SevenNet-0 (machine-learned potential) gives Sc2Mn3Zn3Cd (space group Cm) (remark: doubtful: the cell and its end members may not have kept one structure) a ΔH_mix relative to Sc2Mn3Zn4 (Fmmm) and Sc2Mn3Cd4 (Fmmm) of 9.296 meV/atom.